formula  symmetry  method  relative energy of the rutile form by the RPA [meV per atom]  absolute RPA energy difference from the rutile form [meV per atom]
Cd2Zn  Fm-3m  the RPA on a second structure type (on r²SCAN's orbitals)  206  206